Calculations on a (20$\bar{2}$1) slab of hexagonal GdV$_{6}$Sn$_{6}$ (#191) with r2SCAN yield a specific surface energy of 1.4 J/m2. With r2SCAN with independent particles and HSE06's gap, at long wavelengths, we obtain for CuAu-I-type Ga$_{2}$SbAs (gap: HSE06, wavelength: 589, thickness: 500) a long-wavelength refractive index (IPA) of 3.537 and a long-wavelength birefringence in the independent-particle approximation of 0.033. Calculations on trigonal InGeS$_{3}$ (#162) with Boltzmann equation in r2SCAN+rVV10 yield a relative coherence contribution to the lattice thermal conductivity at 300 K (BTE, r2SCAN) of 2.89 %, a lattice thermal conductivity anisotropy κ$_{max}$/κ$_{min}$ at 300 K (dispersion-corrected r2SCAN) of 3.79, a lattice thermal conductivity along the least conductive direction at 300 K (BTE, r2SCAN) of 1.91 W/m·K and a r2SCAN+vdW average phonon linewidth-to-frequency ratio at 300 K of 2.1 %. With r2SCAN, we obtain for orthorhombic Nb$_{3}$GaC (#63) a calculated band gap of 0.0 eV.